crystal	symmetry	case	theory	remark	isotropic hyperfine parameter a for zirconium-91 [MHz]
monoclinic ZrO₂	-	La atom occupying a Zr lattice site (La_Zr), charge 0, spin 1/2, about C1 symmetry, nucleus: Zr with 7 O at 2.03 to 2.33 Å, 3.93 Å from the atom with the most spin	PBEsol on HSE06 geometries	a lower, rearranged state exists; the isotropic part is numerically unsure by about 3 MHz; the isotropic part lacks core polarization	-2.64
zircon (ZrSiO₄)	-	Si vacancy (V_Si), charge -3, spin 1/2, about Cs symmetry, nucleus: Zr with 8 O at 1.98 to 2.41 Å, 2.15 Å from the atom with the most spin	PBEsol on HSE06 geometries	this charge is never the stable one; the isotropic part is numerically unsure by about 3 MHz; the isotropic part lacks core polarization	-6.13
HfZrO4	Pc	Si on Hf's site, polar orthorhombic phase, Hf and Zr in alternate (001) planes, charge +1, spin 1/2, about C1 symmetry, nucleus: Zr with 7 O at 2.03 to 2.27 Å, 3.73 Å from the atom with the most spin	r2SCAN on HSE06 geometries	the isotropic part is numerically unsure by about 3 MHz; the isotropic part lacks core polarization; in a test radical the isotropic part was over 25% off the all-electron value	2.39